First-principles data

- Ag (R-3m, rhombohedral), Au(Ag) (site 1 of 2), dopant: Au, 8.33%: DFT-r2SCAN DOS near EF (about ±0.4 eV) 0.268 states/eV per atom